Computed values

With r2SCAN, we obtain for ordered Na0.25Li0.75Cl (No. 221) (remark: doubtful: the cell and its end members may not have kept one structure) a mixing energy relative to NaCl and LiCl in the Fm-3m structure of 30.62 meV atom⁻¹.